rVV10 predicts that HfWS2Se2 (space group R3m) has a polycrystalline shear modulus in the Voigt-Reuss-Hill approximation of 24.65 GPa, a VRH Young's modulus of 63.15 GPa, a stiffness matrix element C11 of 151.4 GPa, a stiffness matrix element C12 of 55.41 GPa, a stiffness matrix element C13 of 12.77 GPa and a stiffness matrix element C33 of 49.51 GPa.

PET-OMat-S (machine-learned potential) gives V2LuYO8 (space group I-4) a polycrystalline shear modulus in the Voigt-Reuss-Hill approximation of 56.91 GPa, a VRH Young's modulus of 150.9 GPa, a stiffness matrix element C11 of 247.2 GPa, a stiffness matrix element C12 of 116.2 GPa, a stiffness matrix element C13 of 95.34 GPa and a stiffness matrix element C33 of 202.3 GPa.

PET-OMAD-S (machine-learned potential) predicts that La2AsS (space group P4/mmm) has a polycrystalline shear modulus in the Voigt-Reuss-Hill approximation of 23.36 GPa, a VRH Young's modulus of 63.30 GPa, a stiffness matrix element C11 of 103.2 GPa, a stiffness matrix element C12 of 87.36 GPa, a stiffness matrix element C13 of 24.72 GPa and a stiffness matrix element C33 of 173.2 GPa.

Stillinger-Weber (force field) gives ZnHgSSe (space group R3m) a polycrystalline shear modulus in the Voigt-Reuss-Hill approximation of 28.27 GPa, a VRH Young's modulus of 74.82 GPa, a stiffness matrix element C11 of 110.9 GPa, a stiffness matrix element C12 of 51.21 GPa, a stiffness matrix element C13 of 48.57 GPa and a stiffness matrix element C33 of 117.1 GPa.

PET-OMat-S (machine-learned potential) gives CdCa2Sr (space group P4mm) a polycrystalline shear modulus in the Voigt-Reuss-Hill approximation of 10.78 GPa, a VRH Young's modulus of 26.98 GPa, a stiffness matrix element C11 of 32.81 GPa, a stiffness matrix element C12 of 9.15 GPa, a stiffness matrix element C13 of 14.55 GPa and a stiffness matrix element C33 of 21.53 GPa.

PET-MAD-S 1.6 (machine-learned potential) predicts that AlIn5As3P3 (space group P3m1) has a polycrystalline shear modulus in the Voigt-Reuss-Hill approximation of 29.02 GPa, a VRH Young's modulus of 75.37 GPa, a stiffness matrix element C11 of 105.6 GPa, a stiffness matrix element C12 of 43.33 GPa, a stiffness matrix element C13 of 35.89 GPa and a stiffness matrix element C33 of 120.0 GPa.

PET-OMat-S (machine-learned potential) gives VW4C5 (space group P-6m2) a polycrystalline shear modulus in the Voigt-Reuss-Hill approximation of 235.8 GPa, a VRH Young's modulus of 580.0 GPa, a stiffness matrix element C11 of 657.5 GPa, a stiffness matrix element C12 of 190.4 GPa, a stiffness matrix element C13 of 169.7 GPa and a stiffness matrix element C33 of 865.6 GPa.

MACE-MPA-0 (machine-learned potential) predicts that Ni4Pd3Co (space group P4/mmm) has a polycrystalline shear modulus in the Voigt-Reuss-Hill approximation of 74.72 GPa, a VRH Young's modulus of 197.3 GPa, a stiffness matrix element C11 of 297.4 GPa, a stiffness matrix element C12 of 96.82 GPa, a stiffness matrix element C13 of 159.9 GPa and a stiffness matrix element C33 of 223.7 GPa.

PET-MAD-S 1.6 (machine-learned potential) predicts that VNbSiGe (space group Pmm2) has a polycrystalline shear modulus in the Voigt-Reuss-Hill approximation of 42.44 GPa, a VRH Young's modulus of 116.3 GPa, a νH of 0.370, a polycrystalline longitudinal sound velocity of 5.532 km s⁻¹, a transverse elastic wave velocity in the polycrystal of 2.513 km s⁻¹ and an elastic Debye temperature θD of 341.2 K.

GGA-PBEsol predicts that ordered Mg0.75Hg0.25O (space group P3m1) (remark: doubtful: two programs disagree under PBEsol) has a polycrystalline shear modulus in the Voigt-Reuss-Hill approximation of 28.81 GPa, a VRH Young's modulus of 79.57 GPa, a stiffness matrix element C44 of 19.09 GPa, a νH of 0.381, a polycrystalline longitudinal sound velocity of 5.293 km s⁻¹ and a transverse elastic wave velocity in the polycrystal of 2.322 km s⁻¹.

GGA-PBEsol gives BiLaK2Se4 (space group P2/m) a polycrystalline shear modulus in the Voigt-Reuss-Hill approximation of 20.06 GPa, a VRH Young's modulus of 50.49 GPa, a maximum phonon frequency at Γ (simulation cell) of 167.1 cm-1, a νH of 0.259, a polycrystalline longitudinal sound velocity of 3.496 km s⁻¹ and a transverse elastic wave velocity in the polycrystal of 1.995 km s⁻¹.

PET-OMat-S (machine-learned potential) gives ZnBe2MgSe3S (space group Cm) a polycrystalline shear modulus in the Voigt-Reuss-Hill approximation of 32.26 GPa, a VRH Young's modulus of 82.68 GPa, a maximum phonon frequency at Γ (simulation cell) of 511.0 cm-1, an energy of mixing ΔE_mix (reference states: MgBe2ZnSe4 and MgBe2ZnS4, both in space group P-42m) of 7.867 meV atom⁻¹, a νH of 0.282 and a polycrystalline longitudinal sound velocity of 5.241 km s⁻¹.

HSE06+D3(BJ) predicts that Ti3SeS5 (space group P31m) has a polycrystalline shear modulus in the Voigt-Reuss-Hill approximation of 40.16 GPa, a VRH Young's modulus of 95.10 GPa, a maximum phonon frequency at Γ (simulation cell) of 406.9 cm-1, an energy of mixing ΔE_mix (reference states: TiSe2 and TiS2, both in space group P-3m1) of 1.477 meV atom⁻¹ and a νH of 0.184.

PET-MAD-S 1.6 (machine-learned potential) gives PoAlGaTe4 (space group I-4) a polycrystalline shear modulus in the Voigt-Reuss-Hill approximation of 16.70 GPa, a VRH Young's modulus of 38.47 GPa, a stiffness matrix element C11 of 39.34 GPa, a stiffness matrix element C12 of -2.12 GPa, a stiffness matrix element C13 of 10.27 GPa and a stiffness matrix element C33 of 59.38 GPa.

SevenNet-l3i5 (machine-learned potential) predicts that PtPd3Ba4Te4 (space group C2) has a polycrystalline shear modulus in the Voigt-Reuss-Hill approximation of 19.97 GPa, a VRH Young's modulus of 53.77 GPa, a maximum phonon frequency at Γ (simulation cell) of 131.9 cm-1, an energy of mixing ΔE_mix (reference states: BaPdTe and BaPtTe, both in space group I41md) of 5.606 meV atom⁻¹, a νH of 0.347 and a polycrystalline longitudinal sound velocity of 3.440 km s⁻¹.

PET-OMAD-S+D3(BJ) (machine-learned potential) predicts that ordered AlSe0.75S0.25 (space group Cm) has a polycrystalline shear modulus in the Voigt-Reuss-Hill approximation of 21.15 GPa, a VRH Young's modulus of 53.30 GPa and a νH of 0.260.

PET-OMat-S (machine-learned potential) predicts that V6IrGe (space group Pm-3) has a polycrystalline shear modulus in the Voigt-Reuss-Hill approximation of 99.59 GPa, a VRH Young's modulus of 256.5 GPa, a stiffness matrix element C11 of 381.3 GPa, a stiffness matrix element C12 of 111.5 GPa, a stiffness matrix element C44 of 81.14 GPa and a νH of 0.288.

Stillinger-Weber (force field) predicts that ordered Cd0.8Hg0.2Se (space group I-4) has a polycrystalline shear modulus in the Voigt-Reuss-Hill approximation of 28.42 GPa, a VRH Young's modulus of 72.37 GPa, a stiffness matrix element C11 of 87.10 GPa, a stiffness matrix element C12 of 34.35 GPa, a stiffness matrix element C13 of 37.97 GPa and a stiffness matrix element C33 of 83.52 GPa.

PET-OMat-S (machine-learned potential) gives Ga2InYN4 (space group I-4) a polycrystalline shear modulus in the Voigt-Reuss-Hill approximation of 52.13 GPa, a VRH Young's modulus of 138.4 GPa, a stiffness matrix element C11 of 189.4 GPa, a stiffness matrix element C12 of 111.0 GPa, a stiffness matrix element C13 of 112.6 GPa and a stiffness matrix element C33 of 157.2 GPa.

PET-MAD-S 1.6 (machine-learned potential) gives Sr2NF (space group Fd-3m) a polycrystalline shear modulus in the Voigt-Reuss-Hill approximation of 43.02 GPa, a VRH Young's modulus of 104.0 GPa, a stiffness matrix element C11 of 112.0 GPa, a stiffness matrix element C12 of 33.28 GPa, a stiffness matrix element C44 of 45.65 GPa and a νH of 0.209.

GGA-PBEsol predicts that BaCsN3O6 (space group R3) has a polycrystalline shear modulus in the Voigt-Reuss-Hill approximation of 5.43 GPa, a VRH Young's modulus of 14.64 GPa, a stiffness matrix element C11 of 22.17 GPa, a stiffness matrix element C12 of 11.29 GPa and a stiffness matrix element C13 of 14.09 GPa.

PET-OMAD-S (machine-learned potential) gives Os3Ti2Zr (space group P-3m1) a polycrystalline shear modulus in the Voigt-Reuss-Hill approximation of 103.7 GPa, a VRH Young's modulus of 269.3 GPa, a maximum phonon frequency at Γ (simulation cell) of 267.8 cm-1, an energy of mixing ΔE_mix (reference states: TiOs and ZrOs, both in space group Pm-3m) of 51.74 meV atom⁻¹, a νH of 0.299 and a polycrystalline longitudinal sound velocity of 5.138 km s⁻¹.

SevenNet-0 (machine-learned potential) gives Zr4GaC2S (space group P-6m2) a polycrystalline shear modulus in the Voigt-Reuss-Hill approximation of 53.02 GPa, a VRH Young's modulus of 140.4 GPa, a stiffness matrix element C11 of 195.4 GPa, a stiffness matrix element C12 of 88.08 GPa, a stiffness matrix element C13 of 105.0 GPa and a stiffness matrix element C33 of 216.8 GPa.

GGA-PBEsol gives Y2SrBaSe6 (space group Cm) a polycrystalline shear modulus in the Voigt-Reuss-Hill approximation of 13.75 GPa, a VRH Young's modulus of 35.80 GPa, a νH of 0.302, a polycrystalline longitudinal sound velocity of 3.217 km s⁻¹ and a transverse elastic wave velocity in the polycrystal of 1.715 km s⁻¹.